First-principles data

rev-vdW-DF2 predicts that N2H4 on clean Ta(110) (molecular adsorption, coverage 0.81 nm⁻²) has a shortest N_ads–Ta_surf bond distance of 2.35 Å.